First-principles data

[r2SCAN on HSE06 geometries] diamond cubic Si (space group Fd-3m), Cd on Si's site, charge +1, spin 3/2, about Td symmetry, nucleus: Si with 4 Si at 2.35 to 2.36 Å, 9.73 Å from the atom with the most spin, mean of 12 alike (remark: the isotropic part lacks core polarization): ²⁹Si a_iso = -0.88 MHz, anisotropic HF interaction constant b for ²⁹Si (defined by A∥ = a + 2b) = -0.52 MHz
[hybrid DFT (HSE06)] 4H-SiC, N_C–V_Si complex, 4H polytype, charge 0, spin 3/2, on the hexagonal site of C and the quasi-cubic site of Si, about Cs symmetry, nucleus: Si with 4 C at 1.84 to 1.89 Å, 1.84 Å from the atom with the most spin, mean of 2 alike (remark: a state with opposed spins is lower; not HSE06's ground state; the isotropic part lacks core polarization): ²⁹Si a_iso = 11.6 MHz, anisotropic HF interaction constant b for ²⁹Si (defined by A∥ = a + 2b) = 0.11 MHz